Simulation summary

GGA-PBEsol gives Pb3WO6 [Fm-3m] a formation energy of -1.36 eV/atom.
MACE-MPA-0 (machine-learned potential) predicts that Sr3Ni [P6322] has a formation energy of -0.02 eV/atom.
r²SCAN gives NbPt8 [I4/mmm] a formation energy of -0.42 eV/atom.
GGA-PBEsol predicts that Ti8Ni [I4/mmm] has a formation energy of -0.02 eV/atom.
GGA-PBEsol predicts that Sn7Pb7Si2 [P3m1] has a formation energy of 0.26 eV/atom.
HSE predicts that Mn2SeTe [Pmmn] (remark: not the ground state; doubtful: it includes the strain energy of another functional's geometry) has a formation energy of -0.80 eV/atom.
r2SCAN+SOC gives Cd3Zn4Te7 [Cm] (remark: doubtful: it includes the strain energy of another functional's geometry) a formation energy of -0.55 eV/atom.
r²SCAN predicts that Zr3ZnN2 [P63/mmc] has a formation energy of -1.37 eV/atom.
HSE predicts that Pd2Cu7Sn3 [Imm2] has a formation energy of -0.22 eV/atom.
rVV10 gives C12H8AgN5S3 [C2] (remark: doubtful: it relaxed to a cell whose proportions differ from the given one's by over 8%) a formation energy of 0.09 eV/atom.
RPA@r2SCAN gives CaAl2SnO6 [P-3m1] a formation energy of -2.72 eV/atom.
revTPSS predicts that AlB3NP3 [Pm] (remark: doubtful: it includes the strain energy of another functional's geometry) has a formation energy of -0.09 eV/atom.